Calculated properties

crystal; system; functional; remark; result; lab value
cubic CdSe (110) covered by AuZn (110); -; r2SCAN+rVV10; this method failed a lab check: work of separation; work of separation 0.88 J/m²; -
BaZr–a-HfO₂ interface; -; r2SCAN; "a learned potential made the glass; this method failed a lab check: effective work function on HfO₂"; effective work function 3.285 eV; -
As substituting for Si at the ZrSi₂(010)/Si(001) interface; 2D concentration of 0.42×10¹⁴ atoms per cm²; r2SCAN; "the contact is strongly strained; an idealized interface; this method failed its lab check"; "segregation energy (from the interior of Si) -0.71 eV; segregation energy (from the interior of ZrSi2) 0.09 eV"; -
Ni (111)/RhSi (001) interface; -; r2SCAN+rVV10; this method failed its lab check; "work of separation 3.55 J/m²; work of adhesion (at most twice the metal's surface energy) 3.55 J/m²; contact angle 64 degrees"; -
La₂GeI₂ (0001) covered by MoO₃ (100); -; r2SCAN+rVV10; -; "work of separation 0.24 J/m²; shortest distance across 3.25 Å; interface dipole 1.73 eV"; -
YSi on Ge(111); -; r2SCAN; -; interface energy 0.24 J/m²; -
SiC (111)A (F4̄3m)/cubic GaN (111)B interface, coincidence cell 4; -; HSE06; not checked against measurements; "valence offset (film less substrate) 1.29 eV; conduction offset (film less substrate) 0.48 eV"; the interface of SiC with GaN: valence band offset 1.02 eV (in size, on 6H-SiC, type-II), conduction band offset 0.62 eV (in size, on 6H-SiC, type-II)
Fm-3m PbTe(111) on Pnnm InS(010); -; r2SCAN+rVV10 with HSE06 band edges; -; valence offset (film less substrate) 0.79 eV; -
Pt₃Sn/AlN (0001); -; r2SCAN; -; interface energy 1.88 J/m²; -
amorphous B0.9Al0.1O1.5 on GaN; -; r2SCAN; a learned potential made the glass; "insulator density 1.621 g/cm³; insulator's optical permittivity 1.967"; -
crystalline Ti₃AlN₄–a-ZrO₂ interface, with 2 interfacial O atoms per nm²; -; r2SCAN with HSE06 band edges; "a learned potential made the glass; doubtful"; hole barrier 3.865 eV; -
KTaO₃/Ca₀.₅Ba₀.₅SnO₃, coherently strained to (001)-oriented SrZr₀.₅Sn₀.₅O₃; -; a dielectric-dependent hybrid+SOC; -; "hole barrier from the first layer into the second 0.548 eV; theoretical first layer's gap 3.592 eV; theoretical second layer's gap 3.885 eV"; -
Ir (111)/CaO (110) interface; -; r2SCAN+rVV10; this method failed a lab check: a work of adhesion's change between two substrates; "work of separation 1.73 J/m²; work of adhesion (at most twice the metal's surface energy) 1.73 J/m²; contact angle 114 degrees"; -
CuAlS₂ (101) covered by As (0001); -; r2SCAN+rVV10; this method failed a lab check: work of separation; work of separation 0.35 J/m²; -
NiF₂ (100) covered by NiS (101̄1); -; r2SCAN+rVV10; this method failed a lab check: work of separation; work of separation 0.69 J/m²; -
Y₀.₅La₀.₅ScO₃/CaSnO₃, coherently strained to (001)-oriented CaSnO₃; -; a dielectric-dependent hybrid+SOC; this method failed a lab check: barrier for electrons; electron barrier from the first layer into the second -2.235 eV; -